Simulation summary

Formula & Space group & Functional & Result \\
\hline
MoCdNa2F8 & No. 12 & r²SCAN+U & shortest Mo–F bond length 1.94 angstrom; shortest Cd–F bond length 2.06 angstrom; shortest Na–F bond length 2.22 angstrom \\
Y2NbRh3 & R-3m & r²SCAN & shortest Nb–Rh bond length 2.60 angstrom; shortest Y–Rh bond length 2.97 angstrom \\
Al5Ir3Y2 & No. 36 & r²SCAN & shortest Ir–Al bond length 2.51 angstrom; shortest Y–Ir bond length 2.73 angstrom \\
Mn2TlSe4 & No. 10 & r²SCAN+rVV10 & shortest Mn–Se bond length 2.52 angstrom; shortest Tl–Se bond length 3.20 angstrom \\
Mg2CaBaGe2 & No. 164 & r²SCAN & shortest Mg–Ge bond length 2.74 angstrom; shortest Ca–Mg bond length 3.09 angstrom; shortest Ba–Ge bond length 3.60 angstrom \\
NiPt3Zn4 & I4/mmm & r²SCAN & shortest Ni–Zn bond length 2.60 angstrom; shortest Pt–Zn bond length 2.60 angstrom \\
IrNiO4 & No. 13 & r²SCAN+U & shortest Ir–O bond length 1.86 angstrom; shortest Ni–O bond length 2.00 angstrom \\
Hf2IrGe2 & P4/mbm & r²SCAN & shortest Ir–Ge bond length 2.47 angstrom; shortest Hf–Ge bond length 2.73 angstrom \\
CrCuBaS3 & No. 63 & r²SCAN & shortest Cu–S bond length 2.27 angstrom; shortest Cr–S bond length 2.52 angstrom; shortest Ba–S bond length 3.12 angstrom \\
Pr2ZrSe5 & Pnma & r²SCAN & shortest Zr–Se bond length 2.67 angstrom; shortest Pr–Se bond length 3.04 angstrom \\
Zn12CoMg & No. 12 & r²SCAN & shortest Co–Zn bond length 2.54 angstrom; shortest Zn–Zn bond length 2.56 angstrom; shortest Mg–Co bond length 2.69 angstrom \\
TaHf2Sc3N6 & No. 12 & r²SCAN & shortest Hf–N bond length 2.22 angstrom; shortest Ta–N bond length 2.22 angstrom; shortest Sc–N bond length 2.25 angstrom \\
GaPd14Ni & No. 38 & r²SCAN & shortest Ni–Pd bond length 2.59 angstrom; shortest Pd–Ga bond length 2.61 angstrom; shortest Pd–Pd bond length 2.71 angstrom \\
Ga2Pt8Si & No. 12 & r²SCAN & shortest Pt–Si bond length 2.41 angstrom; shortest Pt–Ga bond length 2.52 angstrom \\
CuPt12Fe3 & No. 123 & r²SCAN & shortest Fe–Pt bond length 2.69 angstrom; shortest Pt–Pt bond length 2.74 angstrom; shortest Pt–Cu bond length 2.75 angstrom \\
Hf2MoB6 & P6/mmm & r²SCAN & shortest B–B bond length 1.77 angstrom; shortest Mo–B bond length 2.47 angstrom; shortest Hf–B bond length 2.49 angstrom \\
IrCuNa2F7 & No. 74 & r²SCAN & shortest Cu–F bond length 1.87 angstrom; shortest Ir–F bond length 2.01 angstrom; shortest Na–F bond length 2.22 angstrom \\
AlGaMgF6 & No. 149 & r²SCAN & shortest Al–F bond length 1.82 angstrom; shortest Mg–F bond length 1.99 angstrom; shortest Ga–F bond length 2.63 angstrom \\
MoBr2Cl & Pmmn & r²SCAN+U+rVV10 & shortest Mo–Cl bond length 2.48 angstrom; shortest Mo–Br bond length 2.61 angstrom \\
Al2Bi2BaO7 & No. 155 & r²SCAN & shortest Al–O bond length 1.74 angstrom; shortest Bi–O bond length 2.07 angstrom; shortest Ba–O bond length 2.75 angstrom \\
In2Ba3Ge3 & No. 63 & r²SCAN & shortest In–Ge bond length 2.80 angstrom; shortest Ba–Ge bond length 3.25 angstrom \\
BaTl2Se2 & No. 166 & r²SCAN+rVV10 & shortest Tl–Se bond length 3.08 angstrom; shortest Ba–Se bond length 3.26 angstrom \\
ZnGeAs2 & No. 160 & r²SCAN & shortest Ge–As bond length 2.38 angstrom; shortest Zn–As bond length 2.39 angstrom \\
AlPt4Sc2Ge & No. 38 & r²SCAN & shortest Pt–Ge bond length 2.52 angstrom; shortest Pt–Al bond length 2.53 angstrom; shortest Sc–Al bond length 2.88 angstrom; shortest Sc–Pt bond length 2.88 angstrom \\